Relaxed structures from a DFT study of Sr on In's site in InAl3P4 (P-43m)

They can include metastable forms and reference structures, such as a clean host or a free molecule. Learned potentials proposed many of the starting structures, and made any amorphous part.

A periodic cell (Al36In11P48Sr, charge +1, atomic moments summing to 1.1 μB), relaxed in r2SCAN:
96
Lattice="5.5794 11.1589 5.5794 5.5794 5.5794 -11.1589 -5.5794 11.1589 -5.5794" pbc="T T T"
P 1.679 18.409 -15.035
Al 2.841 16.691 -13.892
P 1.447 15.264 -12.613
P 4.111 23.767 -12.617
In 0.004 11.194 -11.178
Al 2.785 13.936 -11.159
In 0.005 16.739 -11.163
Al 2.721 8.415 -11.118
Al 2.789 19.518 -11.149
P 4.128 9.702 -9.703
P 1.466 12.602 -9.694
P 7.035 12.606 -9.702
P -1.453 15.269 -9.714
P 4.125 15.261 -9.707
P 1.46 18.184 -9.699
P 4.124 20.861 -9.71
P 7.032 23.763 -9.7
Al 0.016 8.358 -8.374
Al 2.784 11.142 -8.359
Al 8.365 11.153 -8.369
Al 0 13.936 -8.383
Al 5.576 13.933 -8.366
Al 2.791 16.718 -8.379
Al 8.299 16.677 -8.431
Al 0 19.52 -8.377
Al 5.567 19.519 -8.382
Al 2.782 22.307 -8.375
Al 5.552 25.117 -8.394
Al 5.548 8.406 -8.301
P 9.427 18.439 -7.297
P 1.462 15.254 -7.052
P 4.117 18.185 -7.053
P 7.015 20.875 -7.054
P 4.114 23.768 -7.052
P 4.105 7.02 -7.036
P 1.452 9.689 -7.028
P 7.037 9.725 -7.001
P -1.464 12.599 -7.042
P 4.115 12.605 -7.044
P 7.028 15.261 -7.024
P 1.453 20.852 -7.039
In 0.044 5.585 -5.61
Al 2.789 8.356 -5.575
In 0.011 11.153 -5.58
In 5.563 11.178 -5.556
Al 2.793 13.935 -5.583
Al -2.72 13.996 -5.578
In 0.025 16.74 -5.627
In 5.571 16.736 -5.59
Al 2.795 19.521 -5.6
Al 2.796 25.093 -5.587
Al 8.389 13.956 -5.546
P 1.478 18.164 -4.16
P 4.167 20.841 -4.167
P 1.467 7.023 -4.114
P -1.441 9.686 -4.131
P 4.122 9.69 -4.128
P 1.466 12.604 -4.125
P 7.037 12.611 -4.12
P -1.41 15.315 -4.121
P 4.132 15.267 -4.136
P 9.717 15.286 -4.138
P 7.037 18.168 -4.116
Al -2.787 5.581 -2.795
Al 2.797 5.557 -2.795
Al 0.008 8.351 -2.787
Al 2.79 11.139 -2.794
Al 0.017 13.938 -2.794
Al 5.58 13.937 -2.793
Al 2.8 16.715 -2.804
Al 8.39 16.689 -2.807
Al -0.019 19.458 -2.839
Al 2.847 22.293 -2.849
P 1.641 20.642 -1.649
P -1.461 7.03 -1.461
P 4.116 7.029 -1.473
P 1.459 9.687 -1.459
P 4.116 12.607 -1.47
P 1.456 15.282 -1.462
P 7.04 15.259 -1.461
P 4.154 18.161 -1.481
P 1.451 4.103 -1.448
P -1.43 12.619 -1.439
Sr 0.17 0.247 -0.209
In -0.001 5.585 -0.003
Al 2.785 8.348 -0.009
In -0.003 11.126 -0.006
In 5.574 11.153 -0.021
Al 2.789 13.939 -0.023
In -0.001 16.736 -0.008
Al 2.835 19.461 0.013
P 4.129 9.688 1.437
P 1.436 12.616 1.423
P 4.116 15.313 1.409
P 7.037 12.592 1.454
Al 5.596 14.008 2.707

A periodic cell (Al36In11P48Sr, charge +3), relaxed in r2SCAN:
96
Lattice="5.5794 11.1589 5.5794 5.5794 5.5794 -11.1589 -5.5794 11.1589 -5.5794" pbc="T T T"
Al 2.863 16.325 -13.869
P 4.122 12.562 -12.613
P 1.404 15.127 -12.549
P 4.017 23.748 -12.537
In 0.165 11.193 -11.232
Al 2.683 19.608 -11.154
Al 2.803 13.867 -11.123
In 0.017 16.707 -11.143
In 5.736 16.576 -10.986
P 4.191 9.636 -9.698
P 6.997 12.656 -9.719
P -1.433 15.234 -9.688
P 4.071 15.292 -9.693
P 1.45 18.2 -9.71
P 7.026 18.255 -9.697
P 4.122 20.842 -9.728
P 1.506 12.587 -9.621
Al 2.904 5.516 -8.419
Al 0.135 8.317 -8.387
Al 2.786 16.788 -8.354
Al 2.797 22.306 -8.378
Al 5.53 25.059 -8.424
Al 2.851 11.093 -8.346
Al 8.289 11.224 -8.347
Al -0.005 13.919 -8.336
Al 5.579 13.977 -8.336
Al 8.372 16.791 -8.314
Al 5.562 19.551 -8.34
Al 5.606 8.427 -8.214
P 7.122 20.804 -7.052
P 4.158 6.999 -7.022
P 1.516 9.658 -7.006
P 6.967 9.85 -6.952
P -1.503 12.527 -7.008
P 4.095 12.652 -7.046
P 1.464 15.334 -6.992
P 7.048 15.296 -7.025
P 4.13 18.191 -7.003
P 1.478 20.858 -7.026
P 4.167 23.71 -7.046
Sr -4.744 11.077 -5.665
In -0.046 16.839 -5.668
In 0.045 11.117 -5.598
Al 2.797 13.964 -5.564
In 5.617 16.749 -5.558
Al 8.473 19.44 -5.613
Al 2.899 19.626 -5.585
Al 2.842 25.048 -5.595
In 0.166 5.481 -5.54
Al 2.849 8.339 -5.548
In 5.544 11.308 -5.5
Al -2.61 14.05 -5.523
Al 8.388 14.034 -5.498
P -1.459 9.561 -4.275
P 9.863 15.341 -4.206
P 4.355 20.86 -4.203
P 1.531 6.998 -4.077
P 4.139 9.742 -4.123
P 1.445 12.613 -4.143
P 7.065 12.67 -4.068
P 4.138 15.288 -4.13
P -1.364 15.472 -4.09
P 7.134 18.149 -4.134
P 1.687 18.579 -3.725
P -3.515 12.876 -3.515
Al 2.924 22.245 -3.007
Al 0.034 14.008 -2.875
Al 2.823 5.51 -2.752
Al -0.028 8.267 -2.833
Al 5.603 8.418 -2.815
Al 2.802 11.186 -2.803
Al 5.602 13.975 -2.756
Al -0.405 19.516 -2.838
Al 2.881 16.684 -2.708
P 1.73 20.209 -2.105
P -1.894 12.829 -1.906
P 1.376 9.724 -1.561
P 4.1 7.128 -1.49
P 4.127 12.626 -1.46
P 7.142 15.244 -1.472
P 4.337 18.053 -1.472
P 1.49 4.058 -1.392
P 1.447 15.264 -1.444
Al 2.885 19.227 -0.099
In 0.015 5.55 0.011
Al 2.699 8.4 -0.049
In 5.596 11.167 -0.024
Al 2.828 13.957 0
In -0.004 16.729 -0.009
P 3.995 9.784 1.36
P 4.201 15.253 1.445
P 1.475 18.143 1.442
P 7.064 12.58 1.454
Al 5.581 13.885 2.822
Al 2.832 16.675 2.76
P 4.244 12.506 4.165

A periodic cell (Al36In11P48Sr, atomic moments summing to 0.5 μB), relaxed in r2SCAN:
96
Lattice="5.5794 11.1589 5.5794 5.5794 5.5794 -11.1589 -5.5794 11.1589 -5.5794" pbc="T T T"
P 1.707 18.494 -14.975
Al 2.841 16.732 -13.869
P 4.101 12.607 -12.624
P 1.438 15.273 -12.623
P 4.162 18.205 -12.572
P 4.102 23.771 -12.619
In 5.568 11.155 -11.162
Al 2.774 13.941 -11.164
In -0.008 16.741 -11.165
Al 2.785 19.53 -11.142
P 4.104 9.7 -9.709
P 1.45 12.607 -9.702
P 7.027 12.605 -9.706
P -1.47 15.279 -9.715
P 4.121 15.265 -9.715
P 1.45 18.187 -9.701
P 4.129 20.86 -9.702
P 7.027 23.774 -9.702
Al 2.777 11.148 -8.372
Al 8.357 11.155 -8.365
Al -0.018 13.937 -8.389
Al 5.576 13.942 -8.368
Al 2.787 16.717 -8.385
Al 8.382 16.744 -8.353
Al 5.585 19.514 -8.377
Al 2.782 22.306 -8.369
Al 5.524 25.099 -8.376
Al 5.532 8.439 -8.292
P 1.453 15.25 -7.061
P 4.119 18.178 -7.058
P 4.093 7.03 -7.037
P 1.442 9.699 -7.033
P 7.023 9.743 -6.981
P -1.489 12.604 -7.046
P 4.107 12.61 -7.048
P 7.036 15.27 -7.042
P 7.04 20.847 -7.048
P 1.447 20.85 -7.04
P 4.111 23.751 -7.026
Al 2.773 8.362 -5.577
Sr -5.154 11.166 -5.56
In -0.009 11.159 -5.587
Al 2.786 13.939 -5.586
Al -2.74 14.02 -5.578
Al 8.365 13.956 -5.555
In 0.018 16.738 -5.64
In 5.587 16.734 -5.592
Al 2.796 19.514 -5.604
Al 8.376 19.5 -5.607
In 5.61 22.318 -5.619
In 5.551 11.192 -5.544
P 1.47 18.151 -4.174
P 4.176 20.841 -4.183
P 1.444 7.035 -4.119
P -1.479 9.703 -4.14
P 4.109 9.693 -4.127
P 1.452 12.606 -4.13
P 7.028 12.61 -4.11
P 9.663 15.246 -4.097
P -1.407 15.325 -4.122
P 4.128 15.271 -4.141
P 7.044 18.18 -4.129
Al -0.043 19.448 -2.874
Al 2.835 22.29 -2.879
Al 2.77 5.564 -2.796
Al -0.022 8.359 -2.792
Al 5.57 8.364 -2.797
Al 2.779 11.145 -2.791
Al 0.013 13.946 -2.789
Al 5.573 13.942 -2.789
Al 2.793 16.714 -2.806
Al 8.367 16.698 -2.803
Al 5.597 19.513 -2.808
P 1.671 20.576 -1.739
P 1.436 4.108 -1.459
P 4.104 7.031 -1.479
P 1.439 9.691 -1.466
P 4.109 12.608 -1.466
P 1.456 15.281 -1.455
P 7.027 15.264 -1.454
P 4.166 18.149 -1.485
Al 2.774 8.356 -0.012
In 0.025 11.145 0.027
In 5.571 11.152 -0.009
Al 2.786 13.938 0
Al 8.36 13.932 -0.005
In -0.007 16.741 -0.009
In 5.598 16.715 -0.002
Al 2.833 19.443 -0.017
P 4.105 9.695 1.433
P 4.12 15.29 1.433
P 1.466 12.602 1.458
P 7.025 12.605 1.455
Al 5.53 13.934 2.783
Al 2.78 16.721 2.776
P 4.093 12.637 4.09

A periodic cell (Al36In11P48Sr, charge +2, atomic moments summing to 0.5 μB), relaxed in r2SCAN:
96
Lattice="5.5794 11.1589 5.5794 5.5794 5.5794 -11.1589 -5.5794 11.1589 -5.5794" pbc="T T T"
P 1.642 18.402 -15.071
P 1.47 15.255 -12.631
P 4.014 23.703 -12.578
In 0.171 11.201 -11.253
Al 2.819 13.952 -11.166
In 0.027 16.726 -11.18
Al 2.792 19.516 -11.165
P 4.125 9.707 -9.744
P 1.501 12.645 -9.681
P -1.438 15.274 -9.719
P 4.143 15.285 -9.713
P 1.471 18.178 -9.713
P 4.134 20.853 -9.726
Al 0.14 8.332 -8.41
Al 8.292 11.133 -8.38
Al 2.824 11.155 -8.38
Al -0.021 13.93 -8.378
Al 5.594 13.958 -8.371
Al 2.808 16.735 -8.389
Al 0.047 19.543 -8.396
Al 5.59 19.531 -8.383
Al 2.818 22.313 -8.386
Al 5.576 25.102 -8.409
Al 5.504 8.402 -8.336
Al 8.376 16.793 -8.339
P -1.509 12.528 -7.068
P 7.117 20.822 -7.091
P 4.181 23.739 -7.057
P 4.118 7 -7.041
P 1.51 9.697 -7.04
P 7.011 9.69 -7.02
P 4.138 12.622 -7.047
P 1.478 15.287 -7.013
P 7.057 15.282 -7.048
P 4.137 18.175 -7.047
P 1.487 20.862 -7.043
Sr -4.907 10.865 -5.834
In -0.121 16.675 -5.682
In 0.161 5.482 -5.552
Al 2.825 8.355 -5.58
In 0.026 11.136 -5.615
In 5.582 11.185 -5.567
Al 2.814 13.926 -5.57
Al -2.749 13.986 -5.625
In 5.617 16.737 -5.591
Al 8.455 19.465 -5.642
Al 2.91 19.607 -5.63
Al 2.844 25.062 -5.606
Al 8.365 13.986 -5.537
P -1.514 9.678 -4.244
P 9.787 15.289 -4.181
P 7.124 18.156 -4.165
P 4.355 20.853 -4.244
P 1.495 7.043 -4.111
P 4.148 9.698 -4.13
P 1.463 12.591 -4.146
P 7.049 12.613 -4.113
P -1.426 15.292 -4.085
P 4.148 15.278 -4.148
P 1.705 18.547 -3.773
Al 2.927 22.239 -3.044
Al -0.386 19.455 -2.891
Al 2.812 5.567 -2.802
Al -0.043 8.348 -2.846
Al -2.738 11.108 -2.755
Al 2.796 11.138 -2.807
Al 0.052 13.924 -2.791
Al 5.59 13.935 -2.789
Al 8.44 16.678 -2.845
Al 2.908 16.685 -2.718
P 1.763 20.156 -2.173
P 1.47 4.117 -1.482
P -1.465 7.025 -1.489
P 4.128 7.095 -1.473
P 1.396 9.706 -1.521
P -1.429 12.621 -1.463
P 4.117 12.605 -1.479
P 7.114 15.223 -1.493
P 1.483 15.276 -1.46
P 4.351 18.077 -1.48
Al 2.703 8.381 -0.055
Al 2.923 19.278 -0.094
In 0.002 5.575 -0.037
In 0.026 11.161 0.009
In 5.591 11.158 -0.039
Al 2.817 13.936 0
In 0.01 16.72 -0.024
P 1.44 7.031 1.43
P 4.01 9.761 1.354
P 7.059 12.58 1.43
P 4.187 15.261 1.421
P 1.477 18.174 1.412
P 1.465 12.629 1.451
Al 2.835 16.703 2.737
Al 5.574 13.901 2.791
P 4.227 12.538 4.141

A periodic cell (Al36In11P48Sr, charge +2, atomic moments summing to 0.5 μB), relaxed in r2SCAN:
96
Lattice="5.5794 11.1589 5.5794 5.5794 5.5794 -11.1589 -5.5794 11.1589 -5.5794" pbc="T T T"
P 1.724 18.865 -14.596
Al 2.858 16.779 -13.75
P 1.661 20.469 -12.996
P 4.045 12.633 -12.608
P 1.397 15.305 -12.612
P 4.105 23.766 -12.624
In 5.524 11.197 -11.17
Al 2.725 13.962 -11.146
In -0.046 16.741 -11.139
Al 2.868 19.427 -11.129
P 3.979 9.76 -9.763
P 1.365 12.65 -9.693
P -1.522 15.286 -9.705
P 4.125 15.258 -9.721
P 1.451 18.17 -9.713
P 4.111 20.87 -9.736
P 7.003 23.799 -9.7
Al 2.655 11.17 -8.377
Al 5.584 13.933 -8.396
Al 2.797 16.711 -8.389
Al 0.017 19.504 -8.369
Al 5.539 19.514 -8.393
Al 2.778 22.288 -8.371
Al 8.323 22.333 -8.382
Al 5.51 25.14 -8.411
Al 5.161 8.447 -8.259
Al -0.094 13.959 -8.343
P 9.457 18.372 -7.246
P 4.086 12.595 -7.109
P 1.459 15.248 -7.078
P 4.092 18.194 -7.057
P 6.955 20.893 -7.072
P 4.08 23.789 -7.065
P 3.947 6.96 -6.976
P 1.377 9.712 -7.015
P -1.566 12.63 -6.97
P 7 15.259 -7.037
P 1.441 20.856 -7.038
Al 2.659 8.346 -5.554
In -0.058 11.185 -5.555
Al 2.776 13.948 -5.591
Al 8.389 13.974 -5.595
In 5.544 16.739 -5.606
In 0.118 16.81 -5.648
Al 2.795 19.547 -5.579
Al 8.202 19.556 -5.58
In 5.523 22.354 -5.596
In 5.387 11.27 -5.47
Al -2.689 14.147 -5.509
P 7.056 12.58 -4.171
P 9.679 15.325 -4.166
P 1.361 7.027 -4.086
P 4.101 9.623 -4.143
P -1.556 9.769 -4.111
P 1.474 12.593 -4.139
P 4.111 15.271 -4.145
P -1.271 15.377 -4.136
P 1.489 18.223 -4.12
P 6.974 18.177 -4.11
P 4.116 20.89 -4.133
Al -2.707 16.761 -2.882
Al 2.742 5.577 -2.787
Al -0.095 8.391 -2.784
Al 2.776 11.129 -2.795
Al 5.543 13.914 -2.819
Al 0.09 13.954 -2.778
Al 8.286 16.649 -2.825
Al 2.798 16.743 -2.797
Al 0.005 19.526 -2.787
Al 5.525 19.532 -2.788
Al 2.741 22.27 -2.773
P 4.124 7.011 -1.488
P 1.46 9.648 -1.486
P 4.104 12.586 -1.478
P 6.965 15.238 -1.461
P 1.399 20.868 -1.462
P 1.411 4.119 -1.407
P -1.291 12.599 -1.377
P 1.487 15.299 -1.437
P 4.088 18.211 -1.444
Al 2.801 8.333 -0.029
In 0.092 11.079 0.043
In 5.563 11.151 -0.006
Al 2.799 13.933 -0.009
Al 8.329 13.933 -0.012
In 5.545 16.742 -0.031
In 0.003 16.753 -0.012
Al 2.719 19.559 -0.025
Sr 0.239 0.543 0.207
P 1.453 7.013 1.434
P 4.12 9.666 1.426
P 1.47 12.62 1.468
P 7.021 12.597 1.458
P 4.094 15.299 1.451
Al 2.744 11.062 2.741
Al 5.594 13.986 2.728

A periodic cell (Al18In5P24Sr, charge +3), relaxed in HSE06 with forces of up to 0.12 eV/Å left:
48
Lattice="-5.5794 -5.5794 5.5794 -5.5794 5.5794 5.5794 -5.5794 0 -11.1589" pbc="T T T"
Al -8.302 -0.111 -8.376
P -6.923 1.331 -7.106
Al -8.361 2.5 -5.705
Al -8.302 -2.692 -5.554
In -5.478 0.018 -5.587
P -12.474 -1.488 -4.243
P -7.037 -1.298 -4.157
P -9.812 1.471 -4.162
P -9.162 -3.893 -3.528
Al -11.424 2.701 -2.873
Al -5.679 -2.684 -2.839
Al -8.461 0.056 -2.811
Al -5.682 2.727 -2.848
Al -11.137 -2.712 -2.685
Al -2.851 0.091 -2.696
P -7.569 -3.942 -1.899
P -12.858 1.335 -1.475
P -4.206 -1.417 -1.411
P -9.801 -1.288 -1.39
P -7.127 1.492 -1.441
P -9.932 3.902 -1.448
Sr -15.976 -0.147 -0.057
Al -8.526 -2.694 -0.009
In -5.802 -0.067 -0.049
In -11.32 0.068 0.037
Al -8.562 2.691 0.004
P -12.722 -1.593 1.302
P -7.333 4.174 1.38
P -9.714 -4.091 1.47
P -7.107 -1.482 1.505
P -9.853 1.437 1.526
P -3.991 1.791 1.831
Al -6.094 2.728 2.727
Al -8.524 -0.055 2.794
Al -5.692 -2.855 2.859
Al -14.006 -0.456 2.873
P -3.958 3.433 3.433
P -9.786 -1.573 4.084
P -4.137 -1.517 4.095
P -6.987 -4.241 4.242
P -7.254 1.362 4.173
Al -8.3 -2.809 5.549
In -5.547 0.022 5.452
Al -8.471 2.803 5.617
In -11.102 -0.268 5.711
P -7.05 4.14 6.897
P -9.842 1.425 7.01
Al -8.369 -0.125 8.115

A periodic cell (Al18In5P24Sr, charge +2, net moment 1 μB), relaxed in HSE06 with forces of up to 0.11 eV/Å left:
48
Lattice="-5.5794 -5.5794 5.5794 -5.5794 5.5794 5.5794 -5.5794 0 -11.1589" pbc="T T T"
Al -8.296 -0.073 -8.372
P -6.926 1.323 -7.044
Al -8.365 -2.741 -5.653
Al -8.334 2.544 -5.656
In -5.522 -0.071 -5.53
P -7.083 -1.454 -4.114
P -9.781 1.456 -4.145
P -9.533 -3.911 -3.909
Al -5.664 -2.79 -2.752
Al -8.456 -0.006 -2.809
Al -11.335 2.746 -2.843
Al -5.699 2.778 -2.826
Al -11.218 -2.734 -2.74
Al -2.861 0.076 -2.717
P -12.758 1.331 -1.493
P -7.143 1.481 -1.457
P -9.825 4.03 -1.5
P -7.117 -4.145 -1.435
P -9.752 -1.427 -1.419
P -4.179 -1.435 -1.402
Sr -16.135 -0.271 -0.251
In -5.837 -0.118 -0.094
Al -8.445 -2.801 0.02
In -11.247 -0.002 0.013
Al -8.529 2.757 -0.005
P -12.759 -1.493 1.362
P -7.264 4.176 1.404
P -9.774 -4.108 1.486
P -7.127 -1.468 1.529
P -9.82 1.441 1.485
P -3.98 1.803 1.826
Al -6.072 2.709 2.731
Al -5.687 -2.84 2.845
Al -13.991 -0.098 2.849
Al -8.539 -0.047 2.818
P -3.911 3.406 3.429
P -9.833 -1.518 4.131
P -4.144 -1.472 4.052
P -7.044 -4.187 4.213
P -7.251 1.373 4.196
Al -8.351 -2.763 5.523
In -5.539 0.029 5.466
In -11.247 -0.049 5.586
Al -8.48 2.788 5.672
P -6.937 -1.462 6.899
P -7.051 4.129 6.943
P -9.834 1.401 7.059
Al -8.35 -0.091 8.126

A periodic cell (Al18In5P24Sr, charge +1), relaxed in HSE06:
48
Lattice="-5.5794 -5.5794 5.5794 -5.5794 5.5794 5.5794 -5.5794 0 -11.1589" pbc="T T T"
P -9.715 -1.486 -7.02
P -7.048 1.407 -7.041
Sr -11.107 -5.165 -5.622
Al -8.261 -2.735 -5.622
In -5.559 -0.01 -5.616
Al -8.389 2.758 -5.603
P -6.992 -1.434 -4.11
P -9.71 1.437 -4.13
P -12.611 4.095 -4.125
P -9.391 -3.849 -3.8
Al -2.867 -0.098 -2.869
Al -13.939 -0.073 -2.79
Al -8.38 0 -2.801
Al -11.184 2.769 -2.814
Al -5.6 2.767 -2.793
Al -11.212 -2.739 -2.694
P -12.61 1.409 -1.461
P -7.046 1.437 -1.464
P -9.711 4.074 -1.45
P -7.022 -4.131 -1.431
P -4.124 -1.498 -1.441
P -9.7 -1.432 -1.421
Al -8.373 -2.8 0.002
In -11.168 0.006 0.038
In -5.572 -0.003 -0.045
Al -8.372 2.754 0.003
P -9.724 -4.13 1.434
P -12.617 -1.491 1.436
P -7.046 -1.432 1.426
P -7.025 4.082 1.446
P -9.701 1.438 1.469
P -4.133 1.4 1.453
Al -5.531 -2.739 2.691
Al -2.781 -0.07 2.768
Al -8.368 0 2.806
Al -11.149 2.766 2.795
Al -5.564 2.755 2.798
Al -13.876 -0.097 2.869
P -7.352 -3.857 3.809
P -9.752 -1.438 4.112
P -7.031 1.435 4.129
P -4.086 4.05 4.077
Al -8.476 -2.742 5.619
In -11.172 -0.003 5.614
In -5.57 0 5.569
Al -8.339 2.772 5.604
P -7.009 -1.486 6.998
P -9.683 1.413 7.042

A periodic cell (Al18In5P24Sr, net moment 1 μB), relaxed in HSE06 with forces of up to 0.13 eV/Å left:
48
Lattice="-5.5794 -5.5794 5.5794 -5.5794 5.5794 5.5794 -5.5794 0 -11.1589" pbc="T T T"
P -7.035 1.395 -7.058
Al -8.279 -2.69 -5.638
In -5.534 0.015 -5.614
Al -8.39 2.746 -5.64
Sr -10.918 -5.387 -5.404
P -6.991 -1.406 -4.123
P -9.723 1.45 -4.141
P -9.343 -3.752 -3.744
Al -8.386 0.02 -2.806
Al -2.799 0.001 -2.811
Al -11.217 2.75 -2.803
Al -5.597 2.785 -2.803
Al -11.241 -2.696 -2.709
P -4.121 -1.47 -1.475
P -12.646 1.403 -1.45
P -7.043 1.449 -1.473
P -9.722 4.084 -1.474
P -7.008 -4.106 -1.42
P -9.715 -1.409 -1.425
Al -8.381 -2.777 0.009
In -11.185 0.016 0.041
In -5.579 -0.016 -0.049
Al -8.372 2.773 -0.01
P -9.716 -4.116 1.439
P -12.645 -1.484 1.426
P -7.047 -1.424 1.42
P -4.139 1.417 1.403
P -7.053 4.106 1.438
P -9.709 1.452 1.452
Al -2.822 -0.05 2.749
Al -5.585 2.744 2.747
Al -5.635 -2.793 2.755
Al -8.378 -0.004 2.788
Al -11.145 2.791 2.784
Al -13.863 -0.066 2.883
P -7.126 -4.066 4.03
P -4.073 4.001 4.01
P -4.158 -1.472 4.112
P -9.742 -1.443 4.103
P -7.046 1.441 4.112
Al -8.404 -2.801 5.526
In -11.158 -0.023 5.605
In -5.582 0.002 5.553
Al -8.389 2.761 5.579
P -7.035 -1.46 6.976
P -9.728 1.435 7.039
P -7.116 4.027 7.078
Al -8.392 -0.061 8.335

A periodic cell (Al18In5P24Sr, charge -1), relaxed in HSE06 with forces of up to 0.10 eV/Å left:
48
Lattice="-5.5794 -5.5794 5.5794 -5.5794 5.5794 5.5794 -5.5794 0 -11.1589" pbc="T T T"
P -7.013 1.419 -7.065
P -9.723 -1.457 -7.009
Sr -11.154 -5.534 -5.579
Al -8.336 -2.761 -5.552
In -5.548 0.001 -5.626
Al -8.349 2.751 -5.616
P -6.989 -1.409 -4.133
P -9.7 1.456 -4.127
P -9.546 -3.965 -3.965
P -12.731 3.973 -4
Al -11.137 -2.756 -2.766
Al -5.582 -2.777 -2.782
Al -13.926 -0.037 -2.799
Al -8.369 0.005 -2.797
Al -2.815 0.028 -2.822
Al -11.185 2.744 -2.764
P -4.095 -1.475 -1.469
P -7.035 1.471 -1.48
P -9.686 4.101 -1.477
P -7.016 -4.109 -1.417
P -9.715 -1.404 -1.421
P -12.616 1.414 -1.408
In -5.563 0.004 -0.068
Al -8.368 -2.757 -0.001
Al -8.368 2.785 -0.004
In -11.164 0.002 0.059
P -9.721 -4.11 1.412
P -7.017 -1.401 1.411
P -4.117 1.417 1.405
P -12.638 -1.47 1.462
P -9.699 1.473 1.476
P -7.053 4.103 1.469
Al -11.157 -2.777 2.775
Al -5.599 -2.755 2.761
Al -13.92 0.028 2.817
Al -8.365 0.004 2.789
Al -2.812 -0.042 2.792
Al -5.552 2.749 2.757
P -7.184 -3.97 3.962
P -4.004 3.976 3.994
P -9.744 -1.412 4.124
P -7.037 1.458 4.118
Al -8.398 -2.762 5.545
In -11.187 -0.003 5.614
In -5.581 0.006 5.576
Al -8.387 2.748 5.612
P -7.016 -1.46 7.006
P -9.729 1.418 7.057

A periodic cell (Al18In5P24Sr, net moment 1 μB), relaxed in HSE06:
48
Lattice="-5.5794 -5.5794 5.5794 -5.5794 5.5794 5.5794 -5.5794 0 -11.1589" pbc="T T T"
Al -8.345 -0.059 -8.341
P -9.611 4.019 -7.088
P -9.693 -1.469 -6.982
P -7.006 1.426 -7.038
In -11.139 0.005 -5.564
In -5.559 -0.028 -5.615
Al -8.348 2.755 -5.584
Al -8.326 -2.806 -5.525
P -12.566 -1.47 -4.126
P -6.987 -1.437 -4.113
P -9.681 1.439 -4.107
P -9.61 -4.067 -4.03
P -12.661 4.004 -4.017
Al -2.865 -0.058 -2.878
Al -11.108 -2.799 -2.761
Al -13.908 -0.054 -2.759
Al -8.354 -0.011 -2.786
Al -11.149 2.744 -2.755
Al -5.587 2.793 -2.792
P -7.025 1.456 -1.46
P -9.669 4.095 -1.451
P -7.018 -4.12 -1.434
P -4.088 -1.491 -1.434
P -9.701 -1.424 -1.426
P -12.596 1.417 -1.41
In -5.551 0.006 -0.051
Al -8.359 -2.772 -0.017
Al -8.355 2.773 0.011
In -11.156 -0.014 0.05
P -9.72 -4.104 1.417
P -7.026 -1.412 1.423
P -4.098 1.396 1.443
P -12.621 -1.474 1.472
P -9.692 1.457 1.473
P -7.008 4.088 1.474
Al -5.504 -2.702 2.709
Al -13.934 0.004 2.807
Al -8.353 0.021 2.8
Al -5.52 2.747 2.8
Al -11.146 2.784 2.802
P -7.384 -3.765 3.759
P -9.736 -1.414 4.118
P -7.015 1.448 4.137
Sr -5.783 -5.39 5.393
Al -8.449 -2.701 5.633
In -11.187 0.01 5.608
Al -8.344 2.745 5.637
P -9.698 1.396 7.06

A periodic cell (Al18In5P24Sr, charge +3, net moment 2 μB), relaxed in HSE06:
48
Lattice="-5.5794 -5.5794 5.5794 -5.5794 5.5794 5.5794 -5.5794 0 -11.1589" pbc="T T T"
Al -8.391 0.062 -8.283
P -6.877 1.347 -7.043
Al -8.355 -2.731 -5.668
Al -8.274 2.589 -5.671
Sr -10.659 5.096 -5.62
In -5.51 -0.077 -5.526
P -9.755 1.482 -4.196
P -7.085 -1.44 -4.136
P -9.537 -3.924 -3.963
Al -5.67 -2.8 -2.798
Al -11.189 -2.715 -2.771
Al -8.443 0.017 -2.828
Al -11.233 2.703 -2.786
Al -5.671 2.782 -2.826
Al -2.845 0.09 -2.724
P -4.195 -1.436 -1.462
P -12.733 1.353 -1.499
P -7.128 1.485 -1.464
P -9.787 4.064 -1.507
P -7.101 -4.132 -1.441
P -9.729 -1.418 -1.444
In -5.902 -0.212 -0.163
Al -8.449 -2.805 0.011
In -11.219 -0.008 -0.007
Al -8.507 2.761 -0.012
P -12.727 -1.474 1.366
P -7.26 4.197 1.393
P -9.766 -4.111 1.478
P -7.132 -1.491 1.54
P -9.81 1.443 1.457
P -1.731 -1.603 1.572
P -3.987 1.898 1.855
Al -6.061 2.737 2.705
Al -13.958 -0.069 2.832
Al -8.535 -0.039 2.797
Al -5.695 -2.872 2.86
P -3.895 3.471 3.459
P -9.805 -1.514 4.127
P -4.165 -1.475 4.056
P -7.229 1.385 4.168
P -7.014 -4.25 4.277
Al -8.327 -2.752 5.522
In -5.556 0.042 5.472
In -11.245 -0.064 5.56
Al -8.581 2.722 5.569
P -6.937 -1.437 6.905
P -9.851 1.392 7.051
Al -8.352 -0.066 8.145

A periodic cell (Al18In5P24Sr, charge +3), relaxed in DD-RSH-CAM with forces of up to 0.10 eV/Å left:
48
Lattice="-5.5794 -5.5794 5.5794 -5.5794 5.5794 5.5794 -5.5794 0 -11.1589" pbc="T T T"
Al -8.3 -0.112 -8.378
P -6.924 1.332 -7.108
Al -8.363 2.499 -5.706
Al -8.303 -2.694 -5.554
In -5.475 0.018 -5.585
P -12.474 -1.49 -4.242
P -7.04 -1.3 -4.154
P -9.811 1.473 -4.159
P -9.161 -3.898 -3.527
Al -11.428 2.702 -2.877
Al -5.679 -2.683 -2.835
Al -8.46 0.057 -2.809
Al -5.683 2.726 -2.847
Al -11.136 -2.713 -2.686
Al -2.85 0.091 -2.693
P -7.569 -3.946 -1.898
P -12.863 1.335 -1.48
P -4.205 -1.415 -1.409
P -9.798 -1.29 -1.392
P -7.128 1.493 -1.439
P -9.934 3.896 -1.45
Sr -15.96 -0.149 -0.059
Al -8.523 -2.694 -0.008
In -5.79 -0.052 -0.032
In -11.321 0.069 0.037
Al -8.564 2.69 0.004
P -12.724 -1.597 1.302
P -7.339 4.178 1.379
P -9.71 -4.088 1.475
P -7.107 -1.483 1.508
P -9.851 1.439 1.53
P -3.992 1.789 1.831
Al -6.099 2.731 2.724
Al -8.525 -0.058 2.795
Al -5.693 -2.857 2.861
Al -14.008 -0.462 2.874
P -3.962 3.432 3.431
P -9.784 -1.578 4.082
P -4.133 -1.521 4.091
P -6.982 -4.246 4.249
P -7.26 1.364 4.171
In -5.546 0.023 5.448
Al -8.3 -2.81 5.55
Al -8.472 2.806 5.616
In -11.113 -0.257 5.695
P -7.045 4.147 6.889
P -9.842 1.429 7.009
Al -8.373 -0.127 8.111
